Computed values

Formula	Space group	Theory	Refractive index n	Linear birefringence
Cs4CaF6	R-3c	r2SCAN, of the electrons alone, at long wavelengths	1.497	0.007